Computed values

HSE06 run on Sc2VFeO6 (P2_1/c, #14) (remark: doubtful: it includes the strain energy of another functional's geometry) finished: energy of mixing from ScVO3 and ScFeO3 in the Pnma structure = -1.696 meV/atom